DFT results

When YI3O9 (No. 14) is calculated with HSE06 (remark: doubtful: the cell isn't fully relaxed), the atomic volume is 16.1 Å³/atom.

We ran PET-OMAD-S (machine-learned potential) on Zr2IrRu3 (No. 166) (biaxial ε_∥ = -0.75%, (0001) plane) and found that its elastic strain energy is 2.223 meV/atom and its avg. in-plane stress (+ = tension) is -2.967 GPa.